rhombohedral NbTaLiAgO₆ (space group No. 146), uniaxial [0001] strain of +2%, laterally clamped by DFT (PBE) => mean distance to the nearest neighbour 1.975 Å, shortest distance from Li to its first shell of neighbours 2.130 Å, longest distance from Li to its first shell of neighbours 2.376 Å